Relaxed structures from a DFT study of the reaction Si-H + HCl → Si-Cl + H2 of one molecule with one Si-H bond in hydrogenated amorphous silicon, with 10% H (modelled as H12Si108)

They can include metastable forms, forms that only their symmetry keeps from distorting, and reference structures, such as a clean host or a free molecule. Many lattices were held, and may come from another functional. Learned potentials proposed many of the starting structures, and made any amorphous part.

A cell of the film with the gas or its products, at a minimum along the reaction's path (1 Cl, 13 H and 108 Si atoms), relaxed in r2SCAN+rVV10:
122
Lattice="12.8895 0.1706 -0.2173 0.1676 13.565 -0.2378 -0.2162 -0.2357 13.3633" pbc="T T T"
H 0.852 1.701 -0.04
Si 12.277 1.96 -0.001
H 11.772 3.355 0.029
Si 4.031 8.947 0.117
Si 11.511 10.644 0.192
Si 4.799 13.227 0.184
Si 6.276 6.149 0.374
Si 8.537 5.277 0.551
H 11.104 7.143 0.604
Si 9.62 7.343 0.64
Si 0.896 11.046 0.687
H 11.253 13.232 1.114
Si 7.238 9.913 1.189
Si 8.565 13.294 1.23
Si 3.246 3.352 1.259
Si 6.559 12.117 1.328
H 1.952 4.084 1.369
Si 5.721 8.165 1.505
Si 7.162 1.799 1.737
Si 4.874 4.941 1.804
Si 2.761 9.976 1.824
Si 11.919 0.792 1.909
Si 3.179 13.367 1.895
Si 0.974 12.796 2.194
Si 8.239 3.763 2.33
Si 9.102 9.018 2.274
Si 10.895 10.515 2.522
H 10.965 6.571 2.935
Si 3.422 1.822 3.029
H 12.816 4.672 3.238
Si 9.653 12.534 3.187
Si 3.602 6.153 3.291
Si 3.883 11.623 3.264
Si 2.543 8.18 3.385
Si 6.488 4.734 3.523
Si 6.011 12.538 3.54
Si 5.643 1.393 3.608
Si 10.683 0.975 3.819
Si 4.947 8.16 3.759
Si 9.401 2.861 4.134
Si 10.544 6.732 4.36
Si 8.656 8.136 4.393
Si 12.431 10.35 4.392
Si 0.697 12.246 4.491
Si 6.687 6.866 4.618
Si 7.961 11.966 4.729
Si 0.451 4.605 4.855
Si 2.766 4.703 5.023
Si 2.755 2.299 5.233
Si 5.939 3.188 5.191
Si 1.12 8.393 5.242
Si 2.866 12.006 5.304
Si 10.132 4.679 5.362
Si 12.192 0.668 5.488
Si 12.545 6.814 5.537
Si 7.921 2.174 5.813
Si 8.648 10.018 5.861
Si 0.528 2.537 5.99
H 11.272 4.216 6.213
Si 10.963 10.678 6.201
Si 7.582 0.031 6.628
Si 3.388 0.476 6.692
Si 6.779 6.308 6.875
Si 3.356 10.409 6.93
Si 11.399 12.922 6.91
Si 2.796 8.107 7.027
Si 5.325 4.498 7.146
Si 3.277 5.652 7.103
Si 8.841 5.259 7.162
Si 5.474 -0.04 7.694
Si 12.144 7.293 7.832
Si 8.346 3.131 7.856
Si 12.152 9.64 7.916
Si 7.397 10.078 7.907
Si 9.425 13.337 8.03
Si 5.3 11.257 8.056
Si 1.316 10.694 8.208
Si 0.836 2.892 8.315
Si 6.692 7.935 8.584
Si 0.373 12.778 8.584
Si 1.942 0.846 8.661
Si 10.199 6.272 8.719
Si 6.306 3.352 8.955
Si 2.174 4.726 9.051
Si 9.749 1.886 9.158
Si 8.964 11.329 9.267
Si 2.614 7.992 9.432
Si 11.831 2.954 9.548
Si 5.527 1.211 9.689
Si 0.833 6.533 9.697
Si 8.33 6.958 9.908
Si 11.121 10.475 9.871
Si 4.899 7.634 10.09
Si 2.234 10.112 10.235
Si 4.367 11.027 10.221
Si 7.322 4.875 10.443
Si 10.915 4.955 10.548
Si 12.347 12.469 10.463
Si 3.309 1.025 10.625
H 12.391 2.073 10.623
Si 3.593 4.568 11.11
Si 9.007 1.757 11.341
Si 6.984 0.512 11.433
Si 5.495 5.816 11.435
Si 12.272 6.812 11.358
Si 8.086 11.849 11.361
Si 5.117 9.376 11.608
Si 3.429 12.609 11.576
Si 11.044 8.908 11.658
Si 9.025 4.076 11.836
Si 8.866 8.097 11.895
Si 1.34 11.526 11.91
Si 10.799 0.362 11.975
H 2.756 5.537 11.96
Cl 0.754 3.822 12.16
H 1.653 4.802 12.206
Si 7.301 9.798 12.25
Si 3.691 2.575 12.389
H 0.09 6.438 12.871
Si 9.835 12.29 12.899
H 2.873 7.64 13.016
Si 5.627 1.378 13.171

A cell of the film with the gas or its products, at a minimum along the reaction's path (1 Cl, 13 H and 108 Si atoms), relaxed in r2SCAN+rVV10:
122
Lattice="12.8895 0.1706 -0.2173 0.1676 13.565 -0.2378 -0.2162 -0.2357 13.3633" pbc="T T T"
Si 12.442 2.032 -0.196
Si 4.063 8.974 0.076
Si 11.548 10.603 0.136
Si 4.838 13.131 0.133
Si 6.241 6.073 0.316
Si 8.507 5.227 0.498
H 11.074 7.03 0.526
Si 9.605 7.284 0.58
Si 0.925 11.022 0.636
H 11.327 13.422 0.983
Si 7.266 9.843 1.14
Si 3.237 3.244 1.184
Si 8.608 13.243 1.167
H 1.887 3.863 1.295
Si 6.608 12.048 1.283
Si 5.729 8.104 1.438
Si 7.191 1.737 1.685
Si 4.836 4.869 1.742
H 0.375 7.421 1.746
Si 12.046 0.932 1.794
Si 2.796 9.965 1.799
Si 3.232 13.293 1.853
H 12.725 7.864 1.972
Si 0.999 12.799 2.11
Si 9.134 8.965 2.22
Si 8.239 3.715 2.278
Si 10.927 10.472 2.461
H 10.972 6.507 2.885
Si 3.473 1.753 2.973
Si 9.722 12.515 3.113
H 12.844 4.632 3.188
Si 3.583 6.097 3.232
Si 3.932 11.573 3.242
Si 2.586 8.154 3.352
Si 6.474 4.672 3.459
Si 6.067 12.484 3.494
Si 5.687 1.331 3.564
Si 10.757 0.977 3.704
Si 4.972 8.061 3.694
Si 9.423 2.819 4.074
Si 10.565 6.681 4.312
Si 8.68 8.083 4.338
Si 12.465 10.308 4.334
Si 0.719 12.215 4.407
Si 6.719 6.799 4.564
Si 8.034 11.938 4.674
Si 0.472 4.558 4.809
Si 2.787 4.649 4.981
Si 5.979 3.126 5.145
Si 2.778 2.243 5.169
Si 1.144 8.344 5.199
Si 10.149 4.631 5.314
Si 2.881 11.964 5.254
Si 12.207 0.625 5.416
Si 12.562 6.765 5.493
Si 7.97 2.126 5.776
Si 8.679 9.97 5.802
Si 0.549 2.481 5.925
Si 10.994 10.622 6.145
H 11.29 4.157 6.159
Si 7.626 -0.014 6.589
Si 3.417 0.428 6.635
Si 6.797 6.242 6.825
Si 11.42 12.871 6.838
Si 3.369 10.351 6.873
Si 2.81 8.046 6.992
Si 5.353 4.423 7.098
Si 8.862 5.203 7.12
Si 3.304 5.586 7.068
Si 5.674 13.467 7.392
Si 8.418 3.069 7.825
Si 12.162 7.231 7.796
Si 7.416 10.019 7.849
Si 12.175 9.581 7.865
Si 5.321 11.201 7.986
Si 9.468 13.293 7.994
Si 0.862 2.834 8.246
Si 1.337 10.634 8.154
Si 6.698 7.871 8.535
Si 0.4 12.722 8.507
Si 1.969 0.788 8.597
Si 10.211 6.207 8.69
Si 6.356 3.276 8.898
Si 2.178 4.657 9.007
Si 9.825 1.831 9.155
Si 8.99 11.275 9.207
Si 2.618 7.93 9.397
Si 11.92 2.924 9.549
Si 5.563 1.14 9.631
Si 0.838 6.468 9.679
Si 11.144 10.426 9.815
Si 8.325 6.891 9.868
Si 4.9 7.572 10.055
Si 4.392 10.953 10.147
Si 2.251 10.056 10.182
Si 7.279 4.818 10.415
Si 12.372 12.429 10.391
Si 10.925 4.891 10.525
Si 3.341 0.918 10.554
H 12.6 2.149 10.639
Si 3.515 4.414 11.111
Si 9.03 1.711 11.317
Si 12.242 6.756 11.317
Si 8.146 11.8 11.314
Si 7.022 0.444 11.377
Si 5.411 5.726 11.392
Si 3.466 12.52 11.519
Si 11.041 8.863 11.6
Si 5.153 9.332 11.553
Si 9.008 4.029 11.788
Si 8.868 8.049 11.841
Si 1.36 11.478 11.849
Si 10.866 0.354 11.92
Si 7.331 9.761 12.201
Si 3.729 2.425 12.334
Cl 2.161 5.321 12.443
Si 9.904 12.268 12.842
H -0.091 6.369 12.891
H 2.858 7.735 12.954
Si 5.663 1.277 13.122
H 0.789 1.492 13.058
H 11.834 3.23 13.074

A cell of the film after the reaction, with the volatile product taken out (1 Cl, 11 H and 108 Si atoms), relaxed in r2SCAN+rVV10:
120
Lattice="12.8895 0.1706 -0.2173 0.1676 13.565 -0.2378 -0.2162 -0.2357 13.3633" pbc="T T T"
Si 12.438 2.032 -0.193
Si 4.059 8.971 0.072
Si 11.544 10.604 0.137
Si 4.835 13.131 0.134
Si 6.245 6.078 0.321
Si 8.518 5.234 0.505
H 11.097 7.065 0.566
Si 9.619 7.293 0.595
Si 0.921 11.022 0.634
H 11.326 13.418 0.985
Si 7.259 9.845 1.144
Si 3.239 3.241 1.185
Si 8.606 13.245 1.168
H 1.888 3.859 1.297
Si 6.606 12.051 1.284
Si 5.721 8.106 1.442
Si 7.188 1.739 1.687
Si 4.838 4.865 1.742
Si 12.045 0.929 1.796
Si 2.786 9.957 1.796
Si 3.231 13.288 1.856
Si 0.997 12.796 2.112
Si 9.126 8.971 2.228
Si 8.234 3.718 2.28
Si 10.923 10.471 2.462
H 10.996 6.531 2.895
Si 3.471 1.75 2.974
Si 9.721 12.516 3.114
H 12.838 4.637 3.199
Si 3.585 6.092 3.234
Si 3.93 11.563 3.242
Si 2.55 8.135 3.332
Si 6.47 4.674 3.464
Si 6.065 12.482 3.497
Si 5.685 1.33 3.567
Si 10.755 0.978 3.705
Si 4.948 8.075 3.694
Si 9.419 2.819 4.075
Si 10.562 6.687 4.317
Si 8.671 8.085 4.343
Si 12.46 10.307 4.334
Si 0.716 12.213 4.41
Si 6.701 6.806 4.566
Si 8.033 11.938 4.676
Si 0.466 4.561 4.819
Si 2.781 4.648 4.983
Si 5.976 3.126 5.149
Si 2.775 2.243 5.169
Si 1.136 8.34 5.197
Si 10.144 4.634 5.31
Si 2.88 11.963 5.253
Si 12.205 0.626 5.417
Si 12.555 6.767 5.506
Si 7.968 2.127 5.778
Si 8.676 9.971 5.806
Si 0.547 2.481 5.929
Si 10.991 10.622 6.146
H 11.286 4.159 6.154
Si 7.625 -0.013 6.591
Si 3.415 0.427 6.635
Si 6.795 6.247 6.827
Si 11.418 12.872 6.839
Si 3.368 10.35 6.872
Si 2.808 8.044 6.991
Si 5.353 4.425 7.102
Si 8.863 5.209 7.12
Si 3.304 5.586 7.069
Si 5.673 13.467 7.393
Si 8.418 3.074 7.825
Si 12.162 7.235 7.807
Si 12.173 9.584 7.867
Si 7.415 10.02 7.853
Si 5.319 11.201 7.987
Si 9.467 13.296 7.996
Si 0.862 2.835 8.25
Si 1.336 10.635 8.154
Si 6.7 7.873 8.541
Si 0.398 12.723 8.507
Si 1.968 0.788 8.597
Si 10.211 6.208 8.697
Si 6.356 3.278 8.901
Si 2.178 4.66 9.011
Si 9.824 1.836 9.157
Si 8.988 11.278 9.209
Si 2.62 7.931 9.397
Si 5.563 1.14 9.632
Si 11.92 2.926 9.553
Si 0.839 6.471 9.687
Si 11.142 10.43 9.815
Si 8.326 6.892 9.876
Si 4.9 7.573 10.058
Si 4.392 10.953 10.148
Si 2.251 10.057 10.182
Si 7.279 4.82 10.421
Si 12.37 12.432 10.391
Si 10.928 4.895 10.533
Si 3.34 0.918 10.554
H 12.599 2.149 10.642
Si 3.515 4.416 11.114
Si 9.028 1.713 11.319
Si 12.248 6.762 11.329
Si 8.145 11.8 11.317
Si 7.021 0.443 11.379
Si 5.411 5.728 11.397
Si 3.465 12.52 11.519
Si 11.041 8.866 11.6
Si 5.154 9.334 11.555
Si 9.01 4.031 11.794
Si 8.872 8.048 11.85
Si 1.358 11.479 11.848
Si 10.864 0.355 11.921
Si 7.331 9.76 12.206
Si 3.73 2.425 12.333
Cl 2.16 5.316 12.449
Si 9.902 12.27 12.844
H -0.088 6.387 12.906
H 2.86 7.73 12.945
Si 5.662 1.277 13.123
H 0.785 1.495 13.06
H 11.827 3.229 13.08

A cell of the film with the gas or its products, at a minimum along the reaction's path (1 Cl, 13 H and 108 Si atoms), relaxed in r2SCAN+rVV10:
122
Lattice="13.0923 -0.1068 0.4186 -0.1023 13.1515 -0.1951 0.4196 -0.1973 13.6696" pbc="T T T"
H 2.474 1.556 0.063
H 3.513 3.283 0.249
Si 2.075 5.976 0.312
H 6.918 0.444 0.421
Si 9.189 2.615 0.401
Si 8.825 10.126 0.542
Si 12.291 4.669 0.567
Si 4.509 8.456 0.636
Si 4.912 10.749 0.792
Si 9.497 12.278 1.113
Si 3.573 4.335 1.307
Si 5.878 5.013 1.334
Si 11.36 2.667 1.357
Si 0.166 6.301 1.674
Si 11.753 12.317 1.713
Si 3.047 11.736 1.756
Si 7.857 3.827 1.873
Si 12.892 10.173 1.925
Si 6.86 10.548 1.857
Si 9.296 5.738 2.019
Si 7.816 7.494 1.969
Si 9.671 8.907 2.317
Si 11.881 8.156 2.584
Si 4.311 7.886 2.902
Si 8.077 12.142 2.917
Si 3.297 0.636 3.149
Si 1.391 10.777 3.129
Si 2.801 3.03 3.247
Si 6.109 6.466 3.157
Si 11.667 2.541 3.691
Si 5.862 9.445 3.696
Si 12.108 0.219 4.03
Si 0.766 5.969 3.951
Si 1.178 12.974 3.955
Si 7.781 2.918 4.063
Si 9.285 10.503 4.06
Si 0.588 3.604 4.189
Si 10.016 5.957 4.334
Si 7.342 0.645 4.49
Si 2.731 7.329 4.533
Si 5.025 0.123 4.811
Si 11.964 7.253 4.771
Si 9.906 3.681 4.854
Si 1.548 9.303 4.949
Si 7.743 9.124 5.136
Si 4.902 10.971 5.209
Si 10.63 12.034 5.248
Si 3.808 3.368 5.345
Si 6.354 6.118 5.447
Si 6.181 3.833 5.503
Si 8.516 7.061 5.87
Si 1.984 12.806 6.114
Si 8.771 0.035 6.28
Si 2.833 10.623 6.313
Si 4.298 6.87 6.397
Si 3.876 1.287 6.48
Si 12.634 8.724 6.503
Si 6.433 10.129 6.758
Si 12.913 3.324 6.914
Si 3.095 4.918 7
Si 11.638 10.86 7.027
Si 10.547 3.503 7.083
Si 0.144 12.545 7.456
Si 6.967 3.278 7.639
Si 8.946 1.899 7.686
Si 0.856 5.218 7.733
Si 7.909 11.629 7.655
Si 5.465 8.347 7.972
Si 9.229 7.877 8.106
Cl 4.467 12.221 8.085
Si 9.673 10.233 8.239
Si 5.146 2.043 8.347
Si 13.07 1.55 8.43
Si 12.997 7.244 8.382
Si 2.44 10.123 8.656
H 4.546 6.23 8.792
H 7.492 12.433 8.835
Si 3.58 3.624 8.89
Si 10.281 4.678 9.126
Si 7.247 7.243 9.227
H 5.302 12.184 9.209
H 5.494 1.23 9.543
Si 1.661 2.423 9.454
Si 6.805 4.926 9.458
Si 10.91 6.882 9.467
Si 1.082 11.857 9.46
Si 1.336 8.24 9.603
Si 4.333 9.342 9.72
Si 9.19 1.557 9.964
Si 0.736 4.48 10.11
Si 4.5 5.437 10.081
H 5.955 12.215 10.084
Si 11.533 1.53 10.184
Si 8.567 3.844 10.529
Si 10.018 10.739 10.494
H 3.713 0.353 10.594
Si 2.24 0.557 10.701
H 7.296 10.558 10.74
Si 5.834 10.827 10.746
Si 11.616 3.725 10.808
Si 3.345 7.469 10.783
Si 12.302 11.028 11.076
Si 9.294 12.902 11.282
Si 7.336 7.826 11.599
H 6.228 8.84 11.784
Si 13.05 8.931 11.825
Si 11.113 7.515 11.891
Si 11.718 0.012 12.018
Si 9.333 9.035 12.035
H 2.111 3.104 12.437
Si 9.907 4.04 12.418
Si 1.465 4.45 12.358
Si 4.848 11.739 12.591
H 5.302 0.033 12.91
Si 1.907 0.53 12.981
Si 3.044 7.825 13.074
Si 1.395 9.512 13.215
Si 2.59 11.542 13.207
Si 8.754 0.308 13.609
Si 10.876 5.777 13.587
Si 6.801 6.863 13.766
Si 12.791 0.621 14.005

A cell of the film with the gas or its products, at a minimum along the reaction's path (1 Cl, 13 H and 108 Si atoms), relaxed in r2SCAN+rVV10:
122
Lattice="13.0923 -0.1068 0.4186 -0.1023 13.1515 -0.1951 0.4196 -0.1973 13.6696" pbc="T T T"
H 3.484 3.21 0.264
Si 2.06 5.902 0.307
H 6.911 0.38 0.395
Si 9.172 2.558 0.367
Si 12.275 4.607 0.534
Si 8.828 10.077 0.505
Si 4.506 8.428 0.56
Si 4.94 10.732 0.592
Si 9.505 12.225 1.08
Si 11.342 2.606 1.329
Si 3.571 4.275 1.308
Si 5.871 4.983 1.274
Si 0.143 6.235 1.645
Si 3.094 11.694 1.658
Si 11.765 12.257 1.69
Si 7.841 3.782 1.832
Si 6.833 10.515 1.781
Si 7.812 7.451 1.91
Si 12.917 10.118 1.893
Si 9.286 5.689 1.974
Si 9.667 8.857 2.282
Si 11.883 8.108 2.542
Si 4.304 7.87 2.84
Si 8.066 12.085 2.868
Si 3.32 0.564 3.119
Si 6.096 6.439 3.095
Si 1.456 10.718 3.07
Si 2.816 2.95 3.252
Si 11.673 2.476 3.66
Si 5.837 9.431 3.655
Si 0.766 5.912 3.915
Si 1.218 12.896 3.94
Si 12.139 0.155 4.007
Si 7.776 2.861 4.021
Si 9.269 10.449 4.024
Si 0.592 3.544 4.16
Si 10.015 5.905 4.287
Si 7.357 0.585 4.456
Si 2.738 7.274 4.479
Si 11.967 7.202 4.726
Si 5.045 0.061 4.791
Si 9.904 3.626 4.811
Si 1.593 9.263 4.926
Si 7.714 9.077 5.099
Si 4.919 10.935 5.23
Si 10.64 11.971 5.207
Si 3.816 3.246 5.368
Si 6.345 6.046 5.378
Si 6.179 3.76 5.471
Si 8.5 7.005 5.809
Si 1.999 12.723 6.123
Si 8.786 -0.027 6.242
Si 4.297 6.791 6.333
Si 2.868 10.572 6.331
Si 12.656 8.671 6.447
Si 3.907 1.146 6.513
Si 6.441 10.072 6.772
Si 12.899 3.261 6.877
Si 10.536 3.447 7.042
Si 3.082 4.849 6.957
Si 11.654 10.791 6.981
Si 0.141 12.476 7.436
Si 6.959 3.213 7.608
Si 7.954 11.566 7.631
Si 8.943 1.838 7.65
Si 0.842 5.155 7.692
Si 5.432 8.258 7.934
Si 9.209 7.805 8.051
Si 9.7 10.151 8.188
Si 12.969 7.174 8.321
Si 13.041 1.482 8.388
Si 5.157 1.971 8.356
Si 2.419 10.05 8.636
Si 3.553 3.533 8.827
H 4.53 6.13 8.776
Cl 4.935 12.016 8.78
H 7.614 12.38 8.824
Si 10.269 4.613 9.086
Si 7.226 7.178 9.182
Si 1.616 2.378 9.411
Si 6.794 4.859 9.436
Si 10.89 6.816 9.416
Si 1.084 11.799 9.443
Si 1.289 8.163 9.55
H 5.511 1.269 9.61
Si 4.217 9.088 9.709
Si 9.174 1.498 9.931
Si 4.473 5.311 10.047
Si 0.718 4.439 10.078
Si 11.515 1.464 10.153
H 7.024 10.718 10.253
Si 10.014 10.684 10.443
Si 5.545 10.817 10.39
Si 8.561 3.783 10.493
H 3.676 0.394 10.558
Si 2.201 0.534 10.669
Si 11.603 3.662 10.769
Si 3.239 7.266 10.765
Si 12.291 10.975 11.046
Si 9.275 12.84 11.245
Si 7.322 7.832 11.529
H 6.267 8.899 11.685
Si 11.1 7.456 11.843
Si 13.033 8.876 11.789
H 6.097 2.265 11.906
Si 11.696 -0.049 11.991
Si 9.336 8.993 11.99
Si 1.456 4.386 12.332
H 2.103 3.04 12.396
Si 9.897 3.978 12.382
Si 4.812 11.733 12.372
H 6.047 2.745 12.478
H 5.273 0.017 12.745
Si 1.883 0.486 12.946
Si 3.021 7.743 13.042
Si 2.59 11.5 13.133
Si 1.397 9.46 13.166
Si 10.865 5.72 13.542
Si 8.746 0.247 13.577
H 2.873 1.308 13.701
Si 6.798 6.84 13.694
Si 12.771 0.563 13.976

A cell of the film after the reaction, with the volatile product taken out (1 Cl, 11 H and 108 Si atoms), relaxed in r2SCAN+rVV10:
120
Lattice="13.0923 -0.1068 0.4186 -0.1023 13.1515 -0.1951 0.4196 -0.1973 13.6696" pbc="T T T"
H 3.496 3.212 0.25
Si 2.063 5.9 0.304
H 6.915 0.381 0.396
Si 9.176 2.559 0.369
Si 12.275 4.609 0.532
Si 8.829 10.077 0.505
Si 4.506 8.433 0.559
Si 4.942 10.739 0.591
Si 9.507 12.225 1.081
Si 11.346 2.607 1.329
Si 3.575 4.272 1.299
Si 5.872 4.983 1.269
Si 0.146 6.236 1.643
Si 3.094 11.696 1.658
Si 11.766 12.258 1.689
Si 7.842 3.783 1.832
Si 6.834 10.515 1.779
Si 7.813 7.453 1.912
Si 12.919 10.118 1.892
Si 9.286 5.691 1.975
Si 9.67 8.858 2.282
Si 11.886 8.108 2.541
Si 4.304 7.871 2.837
Si 8.067 12.085 2.868
Si 3.319 0.565 3.119
Si 6.095 6.438 3.091
Si 1.456 10.719 3.07
Si 2.816 2.951 3.247
Si 11.674 2.477 3.661
Si 5.838 9.43 3.654
Si 0.766 5.913 3.914
Si 1.218 12.897 3.94
Si 12.139 0.155 4.007
Si 7.776 2.862 4.022
Si 9.27 10.449 4.024
Si 0.593 3.545 4.159
Si 10.015 5.905 4.287
Si 7.356 0.586 4.456
Si 2.737 7.277 4.476
Si 11.968 7.202 4.724
Si 5.044 0.062 4.791
Si 9.904 3.626 4.811
Si 1.592 9.264 4.925
Si 7.715 9.078 5.098
Si 4.918 10.934 5.229
Si 10.64 11.972 5.207
Si 3.814 3.246 5.364
Si 6.344 6.047 5.375
Si 6.178 3.761 5.473
Si 8.5 7.005 5.807
Si 1.998 12.723 6.122
Si 8.785 -0.027 6.242
Si 4.296 6.793 6.33
Si 2.867 10.572 6.33
Si 12.655 8.671 6.447
Si 3.905 1.147 6.513
Si 6.441 10.072 6.77
Si 12.898 3.262 6.876
Si 10.534 3.448 7.043
Si 3.079 4.852 6.951
Si 11.652 10.791 6.98
Si 0.138 12.476 7.435
Si 6.958 3.212 7.61
Si 7.953 11.566 7.63
Si 8.942 1.837 7.65
Si 0.841 5.156 7.69
Si 5.431 8.258 7.933
Si 9.207 7.804 8.051
Si 9.698 10.15 8.187
Si 12.967 7.174 8.32
Si 13.04 1.482 8.386
Si 5.154 1.972 8.358
Si 2.417 10.051 8.635
Si 3.55 3.535 8.819
H 4.527 6.136 8.77
Cl 4.936 12.02 8.778
H 7.615 12.38 8.825
Si 10.265 4.611 9.091
Si 7.224 7.178 9.184
Si 1.617 2.377 9.407
Si 6.79 4.857 9.438
Si 10.887 6.814 9.417
Si 1.081 11.798 9.441
Si 1.288 8.162 9.549
H 5.502 1.28 9.62
Si 4.216 9.089 9.708
Si 9.174 1.496 9.931
Si 4.467 5.314 10.038
Si 0.72 4.438 10.076
Si 11.515 1.465 10.152
H 7.022 10.718 10.25
Si 10.014 10.683 10.443
Si 5.544 10.819 10.389
Si 8.556 3.777 10.499
H 3.673 0.387 10.55
Si 2.199 0.532 10.666
Si 11.605 3.662 10.77
Si 3.238 7.267 10.763
Si 12.291 10.974 11.046
Si 9.277 12.839 11.245
Si 7.322 7.835 11.531
H 6.27 8.905 11.685
Si 11.101 7.456 11.843
Si 13.034 8.876 11.789
Si 11.698 -0.049 11.989
Si 9.338 8.993 11.989
Si 1.454 4.387 12.33
H 2.097 3.038 12.396
Si 9.9 3.977 12.383
Si 4.814 11.741 12.37
H 5.275 0.029 12.731
Si 1.883 0.487 12.944
Si 3.022 7.743 13.04
Si 2.592 11.501 13.132
Si 1.399 9.46 13.165
Si 10.865 5.721 13.543
Si 8.75 0.248 13.578
H 2.873 1.309 13.699
Si 6.798 6.845 13.697
Si 12.772 0.564 13.975
